r2SCAN+rVV10//rev-vdW-DF2 gives the bond-breaking step CH3OH* → CH3* + OH* on Ru(0001) with a pre-adsorbed (Cp) layer of 1.9 nm⁻² (surface cell area 1.59 nm²) (remark: the same calculation in rev-vdW-DF2 missed its lab check on clean surfaces' barriers; the clean surface's cell may differ in width) a ΔEa,app (covered − clean), with gas-phase reference states of 0.13 eV.
RPBE//rev-vdW-DF2 predicts that H2* dissociation to 2 H* on Cp/Ir(111) at 2.5 Cp/nm² (surface cell area 1.61 nm²) (remark: the saddle is mainly another motion than the bond's breaking; the clean surface's cell may differ in width; the clean surface's value is doubtful) has a ΔEa,app (covered − clean), with gas-phase reference states of 0.20 eV.
RPBE//rev-vdW-DF2 predicts that the decomposition of surface-bound MoCl5 to surface-bound MoCl4 and Cl on Mo(321) with 5.4 coadsorbed Si atoms per nm² (surface cell area 1.11 nm²) (remark: the clean surface was searched harder than the layer; the clean surface's value is doubtful) has a ΔEa,app (covered − clean), with gas-phase reference states of 2.45 eV.